DFT-r2SCAN gives Gd on Ga's site in beta-Ga2O3 (C2/m) (on the 4i site with 6 O neighbours at a mean 2.00 Å) a distance from the Gd atom to its nearest neighbour, O (charge 0) of 2.17 Å and a displacement of the Gd atom from the lattice site (charge 0) of 0.24 Å.

DD-RSH-CAM predicts that a Gd-for-Zn substitution in inverse spinel Zn<sub>2</sub>SnO<sub>4</sub> (P4<sub>1</sub>22) (substitutional on Wyckoff letter c (multiplicity 4), oxygen coordination number 4, mean neighbour distance 1.99 Å) has a distance from the Gd atom to its nearest neighbour, O (charge +1) of 2.14 Å and a displacement of the Gd atom from the lattice site (charge +1) of 0.02 Å.

DFT-r2SCAN gives Gd on Li's site in ferroelectric LiTaO3 (R3c) (remark: this charge state isn't settled) a distance from the Gd atom to its nearest neighbour, O (charge +1) of 2.17 Å and a displacement of the Gd atom from the lattice site (charge +1) of 0.40 Å.

DD-RSH-CAM gives Gd on Zr's site in HfZrO4 (P21) (an ordered alloy) a distance from the Gd atom to its nearest neighbour, O (charge +1) of 2.17 Å, a displacement of the Gd atom from the lattice site (charge +1) of 0.13 Å, a distance from the Gd atom to its nearest neighbour, O (charge -1) of 2.18 Å and a displacement of the Gd atom from the lattice site (charge -1) of 0.07 Å.